According to scalar-relativistic Hartree-Fock, a pair of neutral Y and Pd atoms in vacuum (lowest electronic state found, head-on collision, by centre-of-mass energy) (remark: not checked against measurements) has a closest-approach distance at 1000 eV of 0.677 Å and a closest-approach distance at 3000 eV of 0.4783 Å.
At the HSE06-D3//r2SCAN+rVV10 level, H2O2/β-Si3N4(0001) with 6.0 NH2 and 6.0 NH per nm² (coverage 0.67 per nm², intact) (remark: not checked against measurements) shows an adsorption energy E_ads (negative = exothermic) of -0.63 eV.
At the r2SCAN+rVV10//rev-vdW-DF2 level, cyclo[C(CHCH3)CHCHCHCH]* on Ru/Si-terminated CsCl-type RuSi(110) (remark: the same calculation in rev-vdW-DF2 missed its lab check on binding energies) shows a harmonic ΔG_ads at 200 °C, 10 Pa of -0.43 eV, a harmonic ΔG_ads at 300 °C, 10 Pa of -0.14 eV and a harmonic ΔG_ads at 400 °C, 10 Pa of 0.15 eV.
According to ωB97M-V/SMD//B3LYP-D4, aqueous germanium–hydrogen bond oxidation in the Ge(GeH3)2(SiH3)–H cluster model of SiGe with HO2⁻ as the oxidizing agent (3 further explicit waters, etchant at 1 mol/L, one-step oxidation) (remark: this method missed its lab check; probably too high, as this functional overestimates saddles with a long O-O bond) has an electronic energy of the transition state relative to the separated reactants (Ge-O forms, H-O forms, Ge-H breaks and O-O breaks) of 83.1 kJ/mol.